N-on-O substitutional defect near the amorphous Al2O3/amorphous InGaZnO4 heterointerface, 0.4 Å into the amorphous Al2O3 from interface 2, at a site bonded to 2 Al + 2 In by r²SCAN (remark: one site in one model; a metastable level in HSE06; the glass itself may hold the carrier; includes a wider rearrangement of the stack; not converged with the cell's size; the same calculation in HSE06 missed its lab check) => trap energy E_T − E_V for the +3/+2 transition, with respect to the a-InGaZnO4 valence band 0.68 eV
O vacancy with an extra NH near the interface between amorphous InGaZnO4 and its amorphous SiO2 overlayer (structural model 2), 1.3 Å into the amorphous InGaZnO4 from interface 2 by TASK (remark: one site in one model; the passivant doesn't stay bonded at the defect; the defect moves or rebonds away from this site; includes a wider rearrangement of the stack; an unsure charge correction; the same calculation in HSE06 missed its lab check) => trap energy E_T − E_V for the +5/0 transition, with respect to the a-InGaZnO4 valence band 1.10 eV
C replacing O, plus added H, near the interface of an amorphous HfO2 layer on amorphous InGaZnO4, 3.1 Å into the amorphous InGaZnO4 from interface 1 by TASK (remark: one site in one model; one charge is only metastable; the glass itself may hold the carrier; the passivant doesn't stay bonded at the defect; includes a wider rearrangement of the stack; an unsure charge correction; its depth differs with its charge; the same calculation in HSE06 missed its lab check) => trap energy E_T − E_V for the +7/+3 transition, with respect to the a-InGaZnO4 valence band 2.52 eV, trap energy E_T − E_V for the +5/+4 transition, with respect to the a-InGaZnO4 valence band 2.65 eV